Calculated properties

[r²SCAN+rVV10] PtSSe [P63mc, No. 186], in the unit cell of HfSSe: computed minimum direct energy gap = 1.270 eV
[PET-OMat-S (machine-learned potential)] HfCo2Al5 [I4/mmm, No. 139]: bulk modulus K = 126 GPa